DFT results

Q: What does r²SCAN+rVV10 give for the etch step (*Si)SiCl3 + Cl2(g) → *SiCl + SiCl4(g) (Cl2 breaking the last Si-Si back bond; once the site has reacted with 2 HCl) on silicon (100)-(2×1) with a single hydrogen on each dimer atom (1.18 nm² cell) (remark: a ligand bridges two atoms, which the equation doesn't show; other bonds change too)?
A: The zero-point vibrational energy correction to the overall reaction energy, separated reactants to separated products is 0.01 eV.

Task: estimate the r²SCAN-D4//ωB97X-D3(BJ) result for the gas-phase dissociative ionization e⁻ + SnCl2(NMe2) → SnCl(NMe2) + Cl⁺ + 2 e⁻ (remark: not checked against measurements).
Answer: thermodynamic threshold (T = 0 K) 15.46 eV

Q: What does B2GP-PLYP-D3(BJ)//ωB97X-D3(BJ) give for gaseous Pt(MeCp)⁺ (singlet, cation of: (methylcyclopentadienyl)platinum)?
A: The singlet-to-triplet electronic energy change is 0.39 eV.

Task: estimate the TASK result for an O vacancy near the interface of SiO2-on-Si(001) (structure model 2) (0.2 Å into the amorphous SiO2 from interface 1, at a site bonded to 2 Si) (remark: one site in one model; one charge is only metastable; the same calculation in HSE06 missed its lab check).
Answer: trap energy E_T − E_V for the +1/0 transition, referenced to the Si valence band -2.39 eV

Task: estimate the LAK on r²SCAN geometries result for an O atom (bonded to 1 In, 1 Ga and 1 Zn at 1.92 to 2.06 Å) in In-Ga-Zn oxide (amorphous, 3:2:1 metal atomic ratio) (defect-free, quenched sample 2) (remark: such values missed their lab check; a learned potential made the glass).
Answer: NQCC C_Q for ¹⁷O 4.22 MHz

Q: What does a collision-limit estimate on CCSD(T)//PBE0-D3(BJ) give for the gas-phase reaction Zr(OMe)4(OH2) → Zr(OMe)4 + H2O (remark: not checked against measurements; at the collision or kT/h limit)?
A: The log10(k∞,max/s⁻¹) at 400 °C is 13.1.

Task: estimate the HSE06 hybrid DFT result for H_i defect in amorphous In-Ga oxide, cation ratio In:Ga = 1:5 (mean over samples, Fermi level at the conduction band minimum, against ½H2) (remark: a learned potential made the glass; not checked against measurements).
Answer: defect formation energy at the lowest-energy site, q = +1 -0.61 eV and minimum formation energy across sites in the -1 charge state, excluding non-hydride configurations at -1 0.43 eV

Task: estimate the r²SCAN+rVV10 result for an O atom (in a molecule with no bond to the surface; bonded to C and Si; accepting an H bond from O) of intact adsorbed (3-aminopropyl)triethoxysilane on α-cristobalite SiO2(101) slab with single (Q3) silanols at a coverage of 4.9 nm⁻² (coverage 0.61 per nm²).
Answer: O–C bond length 1.44 Å, O–Si bond length 1.65 Å, H···acceptor distance of the hydrogen bond accepted from O 1.67 Å and vertical position with respect to the top non-H surface atom prior to adsorption 2.0 Å

Task: estimate the scalar-relativistic LDA result for a two-atom system of uncharged F and Pb in free space (lowest electronic state found, relative to the separate atoms) (remark: not checked against measurements; lacks spin-orbit coupling, which matters here).
Answer: interaction energy at a separation of 0.9 Å 139.7 eV, interaction energy at a separation of 1 Å 86.86 eV, interaction energy at a separation of 1.1 Å 52.94 eV, interaction energy at a separation of 1.2 Å 30.37 eV, interaction energy at a separation of 1.3 Å 16.02 eV and interaction energy at a separation of 1.4 Å 7.019 eV

Task: estimate the B2GP-PLYP-D3(BJ)//ωB97X-D3(BJ) result for the electron-induced dipolar dissociation of gaseous ReOF3 into O⁻ and ReF3⁺ (remark: not checked against measurements).
Answer: thermodynamic threshold (T = 0 K) 13.91 eV

Q: What does TASK give for H interstitial near the amorphous HfO2/amorphous InGaZn4O7 interface (5.8 Å into the amorphous HfO2 from interface 2, bonded to 1 O at charge +1, bonded to 2 Hf at charge -1) (remark: one site in one model; its depth differs with its charge; the same calculation in HSE06 missed its lab check)?
A: The disproportionation energy U_eff for 2 D^q → D^(q+1) + D^(q−1), q = 0 is -3.98 eV.

Q: What does DFT (PBEsol) give for the band of the bend of NH bonded to Al and Hf (mixed with the rock of NH2 bonded to Al; the lower in wavenumber of 2 such; one mode per cell) at the reacting site after the step N-H* + Hf(NEtMe)4 → N-Hf(NEtMe)3* + HNEtMe on NH2/H-terminated AlN(10-10) (one NH2 on each surface Al, one H on each surface N) (0.9 nm² cell) (remark: the product may have lower forms)?
A: The ν̃_harm is 670 cm-1.

Q: What does ωB97X-D3(BJ) give for gaseous BMe2(NCO)⁺ (doublet, cation of: (isocyanato)dimethylborane)?
A: The zero-point energy is 2.411 eV.

Task: estimate the ωB97M-V/SMD//B3LYP-D4 with no outer waters result for the aqueous conversion of [La(HPO4)(H2O)8]⁺ (capped square antiprismatic, singlet, ligand bound by 1 phosphoryl O, protonated at phosphoryl O) to [La(HPO4)(H2O)7]⁺ (dodecahedral, singlet, ligand bound by 1 phosphoryl O, protonated at phosphoryl O) (balanced by liquid water; ligand, in any protonation state: phosphate) (remark: not checked against measurements).
Answer: standard Gibbs energy change (ΔG°, 25 °C) 0.0 kJ mol⁻¹

Q: What does ωB97M(2)//PBE0-D3(BJ) give for the gas-phase reaction CF3CHO → CF2CO + HF (remark: not checked against measurements)?
A: The Δ_rH(298 K) is 197.2 kJ mol⁻¹.

Q: What does ωB97M(2)//PBE0-D3(BJ) give for the gas-phase reaction TiCl3(OCH2CF3) → TiCl3 + OCH2CF3 (remark: not checked against measurements)?
A: The bond dissociation energy at 298 K (as an enthalpy) is 396.2 kJ mol⁻¹.

Task: estimate the r²SCAN+rVV10 result for the reaction SiMe3Cl → SiMe3* + Cl* (SiMe3Cl = chlorotrimethylsilane) on amorphous Al2O3 surface with an OH density of 7.2 nm⁻² (1.11 nm² cell) (remark: not checked against measurements; one patch of a glass that a learned potential made; the slab has a lower form).
Answer: ΔE_rxn (separated reactants → adsorbed products) -0.51 eV

Task: estimate the DFT (PBEsol) result for Al at the coincidence interface of Ru(0001) with Al-terminated α-Al2O3(0001) (one solute atom per 0.76 nm², matched at 3:1 surface cells, rotated by 30°, Al2O3 strained by -1.6% and -1.6%) (remark: not checked against measurements; an idealized interface, with no sites tried inside the Al2O3; the cell's two interfaces act on each other across the thin layer).
Answer: solute binding energy at the most stable site relative to a substitutional site in bulk Ru, negative if bound -0.77 eV

Task: estimate the r²SCAN+rVV10 result for the band of the torsion of CH3 bonded to N (mixed with the torsion of CH3 bonded to C; 2 modes per cell) at the reacting site after the step N-H* + Hf(NEtMe)4 → N-Hf(NEtMe)3* + HNEtMe on β-Si3N4(0001) with 6.0 NH2 and 6.0 NH per nm² (1.5 nm² cell) (remark: not checked against measurements; the product may have lower forms; less sure, as it couples to atoms that were held).
Answer: IR intensity per cell with the field normal to the surface 6.0 km/mol

Q: What does PBE0-D3(BJ) give for the gas-phase reaction WBr4 + SiH4 → WHBr3 + SiH3Br?
A: The size of the imaginary frequency along the reaction coordinate at the transition state is 115 cm-1, the transition-state Si-H bond length (bond being broken) is 1.812 Å, the transition-state W-Br bond length (bond being broken) is 2.597 Å, the R_TS(W-H) for bond formation is 1.715 Å and the R_TS(Br-Si) for bond formation is 2.677 Å.

Q: What does ωB97M-V/SMD//B3LYP-D4 give for aqueous-phase Si–F cleavage through H3PO4 attack on a Si(SiH3)3–F cluster representing silicon after halogen etching (3 further explicit waters, etchant at 1 mol/L, associative path) (remark: this method missed its lab check; in ωB97M-V/SMD it lies below a neighboring minimum, so is no barrier from that side)?
A: The activation free energy ΔG‡ from the isolated reactants to TS1 at 25 °C (H transfer with formation of the Si-O bond) is 40.2 kJ mol⁻¹.

Task: estimate the B2GP-PLYP-D3(BJ)//ωB97X-D3(BJ) result for gaseous MnI(CO)2⁻ (quartet, anion of: dicarbonyliodomanganese) (remark: the doublet is spin-contaminated, so the true gap may differ much).
Answer: change in electronic energy from quartet to doublet 0.03 eV

Task: estimate the transition-state theory on optB88-vdW//r²SCAN+rVV10 (no better than guessing on published processes) result for the initial uptake of tricarbonyl(trimethylenemethane)ruthenium after the inhibitor (dimethylamino)trimethylsilane (100 Pa; a layer with a one-molecule gap in each cell wherever it stays) on clean (111) surface of platinum in comparison with amorphous SiO2 bearing 4.1 OH per square nanometer (precursor at 10 Pa) (remark: r2SCAN+rVV10 missed its lab check on sticking probabilities; first steps on ideal surfaces, not a film's selectivity; one patch of a glass that a learned potential made; the limits are for a further step that takes 1 s or no time; the reference surface relaxed to a lower form; the slab has a lower form; this approach missed its lab check on selectivity; uptake on Pt(111) may be too high; uptake on SiO2 is rough).
Answer: minimum log10 ratio of the uptake rate on Pt(111) to that on SiO2 at 250 °C 13.7 and upper bound for the uptake rate on Pt(111) relative to that on SiO2, as log10, at 250 °C 15.8

Task: estimate the B2GP-PLYP-D3(BJ)//ωB97X-D3(BJ) result for the gas-phase dissociation BMe2(NEtMe) → BMe(NEtMe) + CH3 (remark: not checked against measurements).
Answer: BDE at 0 K 4.24 eV

Task: estimate the r²SCAN+rVV10 with PBEsol's Born charges and ε∞ result for rutile-type TiO2 with 1 Al and 1 Ta substituted on the Ti sublattice per 8-formula-unit cell (lowest arrangement found, (101) film clamped to the lattice of SnO2, space group P1, the ideal rutile cell's axes, single domain at 0 K and fixed strain) (remark: this method missed its lab check; for one orientation of the dopants; the cell is polar, so this may be a frozen ferroelectric's response; r2SCAN+rVV10 missed a lab check of how strain shifts anatase's soft mode; undoped rutile TiO2 comes out much too soft).
Answer: change in out-of-plane polarization from 0 to 1 MV/cm, for the softer sign of the field 10.03 μC/cm² and stored energy density U (E = 1 MV/cm, out of plane, softer polarity) 4.34 J/cm³

Task: estimate the r²SCAN+rVV10//rev-vdW-DF2 result for the reaction AlCpCl* → Al(Cp)* + Cl* on Al/Sc-terminated Al3Sc(111) (remark: this method puts whole depositions too far uphill).
Answer: surface reaction energy ΔE, each adsorbate in its own cell -0.18 eV

Q: What does RPBE on rescaled r²SCAN geometries give for a freestanding 0.64 nm (100) film of titanium nitride TiN in Fm-3m (3 atomic layers, with 5.6 O atoms/nm² adsorbed in an ordered layer on the top face, 300 K, current along [001]) (remark: not checked against measurements; partly reconstructed from the ideal cut)?
A: The ballistic Landauer conductance per unit width at μ − E_F = -0.2 eV is 5.21 G₀/nm, the ballistic Landauer conductance per unit width at μ − E_F = -0.1 eV is 5.69 G₀/nm, the ballistic Landauer conductance per unit width at μ − E_F = +0.1 eV is 5.84 G₀/nm and the ballistic Landauer conductance per unit width at μ − E_F = +0.2 eV is 6.16 G₀/nm.

Task: estimate the one-shot HSE06 on r²SCAN+rVV10 orbitals and geometries result for an m-ZrO2 (011) slab in vacuum (P21/c, 3 cation layers) (bare) (remark: not checked against measurements; the k-mesh can miss a band edge).
Answer: electron affinity from the bulk band edge for the surface with the higher vacuum level 2.50 eV and electron affinity (EA) based on the bulk conduction band edge, on the side where the vacuum level is lower 1.86 eV

Task: estimate the DFT (PBEsol) result for Zn on C's site in C in Fd-3m (charge -2) (remark: from a small supercell, whose images affect the defect strongly).
Answer: nearest-neighbor Zn–C distance (4 C atoms) 1.78 Å and Zn–C bond-stretching stiffness for each of the 4 C atoms closest to Zn 22.7 eV/Å²

Task: estimate the B2GP-PLYP-D3(BJ)//ωB97X-D3(BJ) result for the gas-phase dissociative ionization e⁻ + RuO2F2 → RuO2F⁺ + F + 2 e⁻ (remark: not checked against measurements; the double hybrid and the other functionals disagree; a ground state's spin is unsure; spin-contaminated).
Answer: thermodynamic threshold (T = 0 K) 15.17 eV

Task: estimate the HSE06 at r²SCAN's lattice result for a hydrogen interstitial defect adjacent to a hydrogen interstitial defect (H_i–H_i) in gallium arsenide GaAs (charge 0, Cs but nearly D2d symmetry, local vibrational mode: the highest of 4, mainly a stretch of H-H).
Answer: harmonic vibrational frequency (64-site supercell, single k-point) 4128 cm-1

Q: What does HSE06 (partly with r²SCAN force constants) + T-matrix and Boltzmann transport give for La on In's site in ZnInGaO4 in R3m (ordered model, neutral, averaged over directions) (remark: the same calculation in r2SCAN missed its lab check; the real, disordered material conducts heat much less well)?
A: The lattice thermal conductivity κ_L (300 K, 1e17 defects/cm³) is 25.4 W/mK, the k_L (300 K, defect conc. 1e18 cm⁻³) is 25.3 W/mK, the phonon thermal conductivity at 300 K and a defect density of 1 × 10¹⁹ cm⁻³ is 24.9 W/mK, the lattice thermal conductivity at 300 K for a defect concentration of 1 × 10²⁰ cm⁻³ is 22.4 W/mK and the lattice thermal conductivity at 300 K for a defect concentration of 1 × 10²¹ cm⁻³ is 15.5 W/mK.